At the r2SCAN meta-GGA level, CrNi9Si2 (space group P4/mmm) shows an absorptive part of the interband relative permittivity at 3 eV of 13 and an absorptive part of the interband relative permittivity at 5 eV of 6.9. At the r2SCAN meta-GGA level, CoInSb (space group F-43m) shows an absorptive part of the interband relative permittivity at 0.5 eV of 62, an absorptive part of the interband relative permittivity at 0.75 eV of 35, an absorptive part of the interband relative permittivity at 1 eV of 27, an absorptive part of the interband relative permittivity at 1.25 eV of 20, an absorptive part of the interband relative permittivity at 1.5 eV of 17 and an absorptive part of the interband relative permittivity at 2 eV of 25. According to r2SCAN meta-GGA, NdMg2Cu9 (space group P63/mmc) has an absorptive part of the interband relative permittivity at 3 eV of 8.4 and an absorptive part of the interband relative permittivity at 5 eV of 6.1. At the r2SCAN meta-GGA level, Y6Zn5Al (space group Cmmm) shows an absorptive part of the interband relative permittivity at 3 eV of 14 and an absorptive part of the interband relative permittivity at 5 eV of 4.7. At the r2SCAN meta-GGA level, LaRhPtIn (space group P-6m2) shows an absorptive part of the interband relative permittivity at 3 eV of 10 and an absorptive part of the interband relative permittivity at 5 eV of 8.8. At the r2SCAN+rVV10 level, SrAgBi (space group Pnma) shows an absorptive part of the interband relative permittivity at 0.5 eV of 5.1, an absorptive part of the interband relative permittivity at 0.75 eV of 5.2, an absorptive part of the interband relative permittivity at 1 eV of 5.8, an absorptive part of the interband relative permittivity at 1.25 eV of 7.6, an absorptive part of the interband relative permittivity at 1.5 eV of 9.3 and an absorptive part of the interband relative permittivity at 2 eV of 17. According to r2SCAN meta-GGA, CaIrSb2 (space group P4/nmm) has an absorptive part of the interband relative permittivity at 3 eV of 7.9 and an absorptive part of the interband relative permittivity at 5 eV of 7.4. According to r2SCAN meta-GGA, ThIr3B2 (space group P6/mmm) has an absorptive part of the interband relative permittivity at 0.5 eV of 47, an absorptive part of the interband relative permittivity at 0.75 eV of 31, an absorptive part of the interband relative permittivity at 1 eV of 19, an absorptive part of the interband relative permittivity at 1.25 eV of 16, an absorptive part of the interband relative permittivity at 1.5 eV of 18 and an absorptive part of the interband relative permittivity at 2 eV of 15.